the gas-phase reaction Al(N(CH3)2)(CH3)2 → Al(N(CH3)2)(CH3) + CH3 | a collision-limit estimate on ωB97M(2)//PBE0-D3(BJ) with Lindemann falloff (remark: not checked against measurements) | log10(k_max / s⁻¹) at 300 °C in 100 Pa N2, with k_max an upper bound on the rate constant: -14.0
titanium copper phosphide TiCu2P [I41/amd], r²SCAN geometry | HSE06 + Boltzmann transport with a constant mean free path (remark: not checked against measurements) | transverse orbital magnetoresistance Δρ/ρ at Bλ = 100 T nm (averaged over three axes): 3.9 % | transverse orbital magnetoresistance Δρ/ρ at Bλ = 1000 T nm (averaged over three axes): 92 % | orbital Δρ/ρ (B ∥ I, three-axis average, Bℓ = 100 T nm): 1.2 % | orbital Δρ/ρ (B ∥ I, three-axis average, Bℓ = 1000 T nm): 22 %
4H-SiC, Ni at the Si position (Ni_Si), at the 2b Wyckoff position with 4 C nearest neighbours, average distance 1.89 Å | DD-RSH-CAM | shortest Ni–C bond length, q = +1: 2.00 angstrom | Δr(Ni) from the lattice site, q = +1: 0.09 angstrom | shortest Ni–C bond length, q = 0: 1.96 angstrom | Δr(Ni) from the lattice site, q = 0: 0.04 angstrom | shortest Ni–C bond length, q = -1: 1.97 angstrom | Δr(Ni) from the lattice site, q = -1: 0.00 angstrom
alpha-quartz SiO2 [P3221], P–S defect pair (P_Si–S_O), charge +1, C1 symmetry, atom: the defect's P, with 3 O and 1 S as neighbours | HSE06 at r²SCAN's lattice | highest local vibrational mode (LVM) frequency with only this atom allowed to move: 763 cm-1